With r2SCAN+SOC, we obtain for TaWS$_4$ (space group P$\bar{6}$m2, no. 187) a density of states within about 0.2 eV of the Fermi level of 0.359 states/eV per atom.
Calculations on Sc2InYN4 (space group Cmmm) with TM yield a mean electron mass of 0.30 electron masses.
Calculations on MnRhPtSn (space group F$\bar{4}$3m, no. 216) with PET-OMat-S (machine-learned potential) yield a volume of 16.1 Å³ per atom.
Calculations on TaPt4 (space group I4/m) with DFT-HSE06 yield a theoretical band gap of 0.00 eV.
With DFT-HSE06, we obtain for Fr$_2$Ga$_2$Sb$_2$O (space group C2/m, no. 12) a theoretical smallest direct gap of 1.000 eV.
With PET-MAD-S 1.6 (machine-learned potential), we obtain for BaCuP (space group P6$_3$/mmc, no. 194) (remark: without LO-TO splitting) a top optical phonon of 218 cm⁻¹.
With BEEF-vdW, we obtain for Na$_2$BrCl (space group Cmmm, no. 65) a theoretical band gap of 4.35 eV.
With MS-B86bl, we obtain for Y₄FeRuNi₂ (space group No. 139) (-2.25% (110) biaxial strain, out-of-plane dimension fixed) a theoretical band gap of 0.00 eV.
Calculations on Rb2Sb2STe3 (space group P1) with AK13 yield a mean electronic relative permittivity of 5.357 and a long-wavelength refractive index (mean over directions) of 2.314.
With DFT-PBEsol, we obtain for ScTaB$_4$ (space group P6/mmm, no. 191) a density of states within about 0.2 eV of the Fermi level of 0.150 states/eV per atom, a Drude plasma energy (mean over directions) of 4.443 eV, a Drude plasma energy (in the basal plane) of 4.788 eV, a Drude plasma energy (along c) of 3.657 eV, a resistivity times mean free path, ρλ (mean over directions) of 18.93 10⁻¹⁶ Ω m² and a resistivity times mean free path, ρλ (in the basal plane) of 15.95 10⁻¹⁶ Ω m².
Calculations on Fr$_2$Rb$_3$KH$_6$ (space group Cm, no. 8) with DFT-r2SCAN (remark: doubtful) yield a mean electron mass of 0.45 electron masses.
With LDA+U, we obtain for Mg$_2$ZnIn$_2$Se$_6$ (space group P1, no. 1) a mean electron mass of 0.13 electron masses.
Calculations on TaTi2SiC4 (space group P3m1) (-1.6% uniaxial strain along [0001]) with DFT-r2SCAN yield a theoretical band gap of 0.00 eV.
Calculations on InAl$_5$P$_6$ (space group C222, no. 21) with GFN1-xTB (tight binding) yield a lowest optical phonon at the zone centre (negative if imaginary) of 77.92 cm⁻¹.
Calculations on MgCdZn$_4$Te$_6$ (space group P3m1, no. 156) with TASK yield a mean electron mass of 0.17 electron masses.
With DFT-HSE06, we obtain for infinite-layer SrCuO$_2$ (space group P4/mmm, no. 123) (uniaxially strained by +0.75% along [100]) a lowest optical phonon at the zone centre (negative if imaginary) of 149.3 cm⁻¹.
Calculations on AgZnAsO4 (space group I-4) (+0.75% biaxial strain in the (001) plane) with MACE-MPA-0 (machine-learned potential) yield an energy relative to the unstrained cell of 0.403 meV/atom and a mean in-plane stress, positive in tension of 0.547 GPa.
With DFT-PBEsol, we obtain for Ba$_2$SrCa$_3$As$_6$ (space group R32, no. 155) an energy of formation of -1.06 eV per atom.
Calculations on K$_2$GaYO$_4$ (space group P2/m, no. 10) (constrained to the K$_2$GaInO$_4$ lattice) with DFT-HSE06 yield a theoretical smallest direct gap of 4.604 eV.
With HSE06+D3(BJ), we obtain for rhombohedral indium monoselenide a theoretical band gap of 1.16 eV. Measurements on it find a band gap of 1.25 eV (γ, single crystal, 298 K, PL peak energy, exfoliated multilayer flake about 20 nm thick, photoluminescence).
Calculations on LiHg$_2$TlSe$_2$O$_2$ (space group C2, no. 5) with DFT-PBEsol yield an energy of formation of -0.53 eV per atom.
With rev-vdW-DF2, we obtain for AuPdCuSn (space group I$\bar{4}$m2, no. 119) (remark: doubtful: it relaxed to a cell whose proportions differ from the given one's by over 8%) a volume of 17.0 Å³ per atom.
Calculations on Ba2CdO3 (space group C2/c) with MACE-MPA-0 (machine-learned potential) yield a volume of 20.3 Å³ per atom.
Calculations on Mg$_2$Zn$_3$O$_5$ (space group I$\bar{4}$m2, no. 119) (ε$_{biax}$ = -2% in the (001) plane) with DFT (LDA) yield a theoretical smallest direct gap of 1.526 eV. Measurements on Zn0.6Mg0.4O (alloy, wurtzite, P63mc) find an optical gap of 4.35 eV (film, 298 K, direct-gap plot, excitonic edge, barrier layer, optical transmittance).